Simulation summary

* low-density a-InGaZnO₄ model with ρ = 5.53 g·cm⁻³, O atom (bonded to 3 In and 1 Zn at 2.03 to 2.21 Å), defect-free quenched configuration #2: LAK on r2SCAN geometries (remark: such values missed their lab check; a learned potential made the glass) ¹⁷O QCC (C_Q) 2.29 MHz